At the PBEsol level, InNbO4 (P2/c) shows a mean electronic dielectric constant ε∞ of 5.295 and a directionally averaged long-wavelength refractive index of 2.301.
According to LDA, Sn substituting for In in LiInP2O7 (P21) (1 in 4) has a calculated width of the largest electronic gap close to EF of 2.459 eV and a calculated gap between the highest occupied and lowest unoccupied levels of 0.133 eV.
At the TASK level, a neutral gold-on-nickel antisite in Mg₄NiAu₂ (R3̄m, rhombohedral) (28-atom cell) shows a density of states within about 0.4 eV of the Fermi energy of 0.297 states/eV per atom.
According to WC, Ba₂ScSnO₆ (P4/mmm, tetragonal) has a density of states within about 0.4 eV of the Fermi energy of 0.705 states/eV per atom.
At the HSE06 level, Hg substituting for Cd (site 1 of 2) in MgCd3Te4 (Pmm2) (1 in 12) shows an energy of substitution of 0.64 eV.
According to r2SCAN, Ti₃Rh₄Pd (P4/mmm, tetragonal) has a mean atomic volume of 14.7 Å3/atom.
At the HSE06 level, AgCu₄ (C2/m, monoclinic) shows a calculated band gap of 0.00 eV.
At the vdW-DF3-opt2 level, a (100) film of ScAu8Ag2 (about 14 Å thick (on the ordered crystal's own axes)) shows a workfunction of 4.72 eV.
At the PET-MAD-S 1.6 (machine-learned potential) level, Hf₂B₃ (Cmcm, orthorhombic) shows a bulk modulus of 183 GPa.
According to r2SCAN+SOC, CaGe₂P₂ (R3̄m, rhombohedral) has a density of states within about 0.4 eV of the Fermi energy of 0.099 states/eV per atom.
According to HSE06, the (001) Sc₂GaSn₃ surface (I4₁/amd, tetragonal) (15.1 Å film) has a workfunction of 4.09 eV.
At the EAM (force field) level, Pt7Ag4 (C2/m) shows a modulus of rigidity (Hill average) of 53.98 GPa, a modulus of elasticity (Hill average) of 148.7 GPa, a polycrystalline Poisson's ratio ν (Hill average) of 0.377, a speed of sound (longitudinal, polycrystalline) of 3.925 km s⁻¹, a polycrystalline transverse sound velocity of 1.744 km s⁻¹ and a θD^el of 236.1 K.
According to r2SCAN, a titanium dopant on a bismuth site (3-fold site) in pilsenite (Bi₄Te₃) (1 in 16) (remark: doubtful) has an energy of substitution of 1.32 eV.
At the TM level, a lead dopant on a gold site in K₃Au₃As₂ (R3̄m, rhombohedral) (1 in 12) (remark: doubtful) shows a total spin magnetic moment of the cell of 0.333 μ_B and a largest atomic spin magnetic moment of 0.072 μ_B.
According to HSE06, a neutral C interstitial in Zr2FeSi2 (C2/m) (30-atom cell, from the pure elements) (remark: doubtful: it includes the strain energy of another functional's geometry) has an energy of formation of 1.01 eV.
At the HSE06 level, a neutral cadmium-on-sulfur antisite (site 1 of 4) in Cd₄SnS₄Se (R3m, rhombohedral) (30-atom cell) shows a density of states within about 0.4 eV of the Fermi energy of 0.189 states/eV per atom.
According to PBE0, TiVO4 (Pca21) has a largest atomic spin magnetic moment of 0.831 μ_B.
According to HSE06, the (110) surface of AgCu9 (Pmmm) (4.2 Å film) has a density of states within about 0.2 eV of the Fermi energy of 0.225 states/eV per atom.
At the PET-OMAD-S (machine-learned potential) level, the (100) Pt₈Ag surface (I4/mmm, tetragonal) (10.1 Å film) shows a specific surface energy of 2.06 J/m2.
At the HSE06 level, the (100) orthorhombic YNiO₃ surface (11.0 Å film) shows an IP of 6.48 eV.
According to r2SCAN, Nb2W6Mo3 (C2/m) has a closest atom–atom distance of 2.723 Å.
At the optPBE-vdW level, the (100) InGa₃Al₂N₆ surface (C2, monoclinic) (4.8 Å film) shows a calculated band gap of 1.18 eV.
At the PBEsol level, Cd substituting for Al (site 1 of 2) in AgCu15Al4 (P4/mmm) (25% Cd) shows a density of states within about 0.4 eV of the Fermi energy of 0.318 states/eV per atom.
According to rSCAN, As substituting for Sn in L12 Ni3Sn (Pm-3m) (1 in 8) has a density of states within about 0.4 eV of the Fermi energy of 0.692 states/eV per atom.
At the HSE06 level, the (11-20) surface of IrCo (P-6m2) (6.6 Å film) shows a calculated band gap of 0.00 eV.
At the PBEsol+DMFT level, MoMn₂B₄ (Immm, orthorhombic) shows a largest screened d-shell local moment in the paramagnetic phase of 1.476 μ_B and a maximum short-time (τ = 0) d-shell moment of 2.338 μ_B.
At the r2SCAN level, a neutral Zn vacancy (8-fold site) in Y3Zn9Al2 (C2/m) (28-atom cell) shows an average outward displacement of the defect's nearest neighbors of -0.037 Å and a largest host-atom relaxation distance of 0.051 Å.
At the r2SCAN level, a manganese dopant on a nickel site in HfZrNi₂Ge₄ (P4mm, tetragonal) (1 in 8) shows an energy of substitution of 0.91 eV.
At the SevenNet-l3i5 (machine-learned potential) level, the (110) Hf₅CoZn₄ surface (P4/mmm, tetragonal) (6.8 Å film) shows a specific surface energy of 1.28 J/m2.
According to HSE06, a film, in (100) orientation, of Pd₅Ni₇ (about 12 Å thick ({10-12} on the underlying hexagonal axes), with Fe for the outermost Pd) has a magnetic moment of 0.94 μB per atom.
According to r2SCAN, In₂GaTe₃ (I4/mmm, tetragonal) has a calculated band gap of 0.00 eV.
According to PBEsol, a selenium dopant on an oxygen site (site 7 of 8) in SrZrP₂O₈ (P1̄, triclinic) (1 in 32) (remark: doubtful: the cell isn't fully relaxed) has an energy of substitution of 4.47 eV.